mBEEF gives the W_Ta defect (8-fold site) in Al₃Ta₄ (P6/mmm, #191) (1 in every 16 substituted) a density of states within about 0.4 eV of the Fermi level of 0.743 states/eV per atom.